[r²SCAN] ordered Ba0.5Sr0.5ZrO3 [Amm2], +0.5% uniaxial strain along [001]: calculated VBM–CBM gap = 3.9 eV
[r²SCAN] LiPt2Sn [P6_3/mmc], +1.5% biaxial strain in the (0001) plane, other dimensions held: E(ε) − E(0) = 7.597 meV atom⁻¹, average in-plane stress (σxx + σyy)/2 (tensile > 0) = 4.523 GPa
[RPBE] In2GaAsSb2 [P3m1], at 3 GPa: atomic volume = 31 Å³/atom
[PBE+D3(BJ)] ordered SnS1.5Se0.5 [P3m1], at 1.5 GPa: atomic volume = 22 Å³/atom
[PBE] Cs2AuScCl6 [P-3m1] (remark: doubtful): effective mass of electrons = 0.86 m₀
[CHGNet 0.3.0 (machine-learned potential)] SnPbO3 [Amm2], -3.6% biaxial strain in the (001) plane, other dimensions held: E(ε) − E(0) = 36.33 meV atom⁻¹, average in-plane stress (σxx + σyy)/2 (tensile > 0) = -12.74 GPa
[HSE06@PBE] Cd3F2Br2Cl2 [Fmmm], -1% uniaxial strain along [010]: calculated VBM–CBM gap = 3.6 eV
[PBEsol] Fe2AsCl [P-6m2]: net spin moment = 0.9 μB per atom